[DFT-PBEsol] rhombohedral CsRhS2 (R-3m): conduction-band effective mass = 0.36 mₑ
[DFT-HSE06] tetragonal RuCoCuGa (P4mm) (remark: doubtful): ΔE_f = -0.04 eV atom⁻¹
[r2SCAN+D3(BJ)-ATM] Hf3Nb3Sn2 (R32), 1 + 1 superlattice: mean density of states in a window of roughly ±0.4 eV centred on E_F = 1.173 states/eV per atom
[DFT-PBEsol] trigonal Sr2Ni2Cu2SiGe (P3m1), superlattice period 2 + 2 (remark: doubtful: differences from other cells or methods may come from unequal k-meshes, smearings or other settings): mean density of states in a window of roughly ±0.4 eV centred on E_F = 0.490 states/eV per atom
[DFT-r2SCAN] triclinic Zn2Sn2Ge2P2BiAs (P1), superlattice period 2 + 2: mean bond length at the Bi site for 4-fold coordination = 2.830 Å
[DFT-HSE06] SnAt2, two-dimensional crystal, 2L, θ = 180°, At atop Sn: ionization potential (IP) = 5.72 eV
[MACE-MPA-0 (machine-learned potential)] orthorhombic TaTiMn4B2 (Amm2), superlattice period 1 + 1: G_H = 118.0 GPa, E_Hill = 300.3 GPa, highest Γ-point phonon frequency of the simulation cell = 540.1 cm^-1, Poisson's ratio from the Hill-averaged bulk and shear moduli = 0.272, longitudinal wave speed c_L in a polycrystal = 6.500 km/s, v_t (polycrystal) = 3.638 km/s
[SOGGA] NaCl-type InP: bulk modulus K = 90 GPa [measured: bulk modulus = 130 GPa (NaCl, high-pressure phase, extrapolated to zero pressure, ADXD)]
[MACE-MPA-0 (machine-learned potential)] tetragonal Cs3CuAgI (P4/mmm), superlattice period 1 + 1: average volume per atom = 46.8 Å3/atom
[EAM (force field)] orthorhombic Ta4CoNi (Cmme), superlattice period 1 + 1: G_H = 50.12 GPa, E_Hill = 136.4 GPa, Poisson's ratio from the Hill-averaged bulk and shear moduli = 0.361, longitudinal wave speed c_L in a polycrystal = 3.923 km/s, v_t (polycrystal) = 1.831 km/s, Debye temperature from elastic constants = 245.8 K
[PET-OMat-S (machine-learned potential)] monoclinic Pb2Mg2Sn2Te3Se3 (Pc), superlattice period 2 + 2: G_H = 18.47 GPa, E_Hill = 47.54 GPa, Poisson's ratio from the Hill-averaged bulk and shear moduli = 0.287, longitudinal wave speed c_L in a polycrystal = 3.156 km/s, v_t (polycrystal) = 1.725 km/s, Debye temperature from elastic constants = 185.5 K
[DFT-HSE06] monoclinic Ti2TaNbBi2 (P2_1/m), superlattice period 2 + 2: calculated E_gap = 0.00 eV